PET-MAD-S 1.6 (machine-learned potential) predicts that a neutral C vacancy (next to 3 Ti and 3 Zr) in Zr2WTi2C5 (R3m) (40-atom cell, from the pure elements) has a ΔEf of 1.02 eV.

PET-OMAD-S (machine-learned potential) gives V_Rh[0] (11-fold site) in hexagonal HfRh6SiP3 (P-6) (33-atom cell, from the pure elements) (remark: doubtful) a ΔEf of 1.55 eV.

SevenNet-l3i5 (machine-learned potential) predicts that Nb_Hf[0] in tetragonal Hf4NbN4 (I4/m) (36-atom cell, from the pure elements) has a ΔEf of 1.20 eV.

DFT-PBEsol predicts that a neutral Rb vacancy in Rb2CrH5 (P4/mmm) (32-atom cell, from the pure elements) (remark: not the ground state) has a ΔEf of 3.06 eV.

PBEsol+D3 predicts that V_Si[0] (site 2 of 2) in monoclinic SnGeSi2O8 (P2) (24-atom cell, from the pure elements) (remark: doubtful: it includes the strain energy of another functional's geometry) has a ΔEf of 14.03 eV.

DFT-r2SCAN gives Se_Ni[0] (4-fold site) in tetragonal PdNi5Se8 (I-4m2) (28-atom cell, from the pure elements) a ΔEf of 1.98 eV.

DFT-HSE06 predicts that V_Mo[0] (site 2 of 2) in orthorhombic WTiMo2Se8 (Pmm2) (24-atom cell, from the pure elements) (remark: doubtful: it includes the strain energy of another functional's geometry) has a ΔEf of 5.41 eV.

DFT-PBEsol gives V_Ta[0] in hexagonal TaSnSe2 (P63/mmc) (32-atom cell, from the pure elements) a ΔEf of 3.94 eV.